Computed values

HfZrW2Ag2 (Imma, orthorhombic) by HSE06 (remark: doubtful: it includes the strain energy of another functional's geometry) => formation energy 0.00 eV/atom